DFT results

1. HfNi2Si2 in I4/mmm: HSE06 hybrid DFT DOS near EF (about ±0.4 eV) 0.356 states/eV per atom
2. Sr2RuGaN in P4/mmm: r2SCAN meta-GGA DOS near EF (about ±0.4 eV) 0.468 states/eV per atom
3. BaMgAu2Zn2 in C2/m: r²SCAN+D3(BJ)-ATM DOS near EF (about ±0.4 eV) 0.426 states/eV per atom
4. Ti3Sn in Pm-3m, Cd substituting for Sn, 1 in 8: GGA-PBEsol DOS near EF (about ±0.4 eV) 1.439 states/eV per atom
5. Mo2Zn9Al3 in P-3m1: TASK DOS near EF (about ±0.4 eV) 0.244 states/eV per atom
6. Sc10Sn3Sb3 in P31m, indium atom occupying an antimony lattice site, 1 of 9 replaced: HSE06 hybrid DFT DOS near EF (about ±0.4 eV) 0.534 states/eV per atom
7. Ni9ZnGa2 in P4/mmm: r²SCAN+rVV10 DOS near EF (about ±0.4 eV) 0.728 states/eV per atom, spin polarization ratio near the Fermi energy -52.57 %, maximum spin magnetic moment on a single atom 0.500 μ_B
8. BaMgZn2Ga2 in P-3m1, neutral barium monovacancy, 24 atoms per supercell: r2SCAN meta-GGA DOS near EF (about ±0.4 eV) 0.389 states/eV per atom
9. Zr2InGa2 in P4/mbm, germanium atom occupying a gallium lattice site, 1 of 12 replaced: GGA-PBEsol DOS near EF (about ±0.4 eV) 0.513 states/eV per atom
10. YIrAl4Si2 in P4/mmm, germanium atom occupying an aluminum lattice site, 1 of 16 replaced: GGA-PBEsol DOS near EF (about ±0.4 eV) 0.318 states/eV per atom
11. Ti3CrPt12 in P4/mmm, neutral titanium monovacancy (site 1 of 2), 32 atoms per supercell: MS1 DOS near EF (about ±0.4 eV) 0.679 states/eV per atom, spin polarization ratio near the Fermi energy 23.43 %, total magnetic moment per cell 6.579 μ_B, maximum spin magnetic moment on a single atom 3.314 μ_B
12. SrTiSn3 in P6_3/mmc: r²SCAN+SOC DOS near EF (about ±0.4 eV) 0.601 states/eV per atom
13. TaNb7As2P6 in Cm, neutral arsenic monovacancy (next to 6 Nb), 32 atoms per supercell: r2SCAN meta-GGA DOS near EF (about ±0.4 eV) 0.338 states/eV per atom
14. Zr2Nb3Fe in R-3m, scandium atom occupying a niobium lattice site, 16.7% Sc-doped: r2SCAN meta-GGA DOS near EF (about ±0.4 eV) 0.869 states/eV per atom
15. SrMg2In9 in P4/mmm, Li substituting for Mg, 1 in 8: HSE06 hybrid DFT DOS near EF (about ±0.4 eV) 0.372 states/eV per atom
16. Sc2Rh4Pt2B in I4/mmm: r2SCAN meta-GGA DOS near EF (about ±0.4 eV) 0.625 states/eV per atom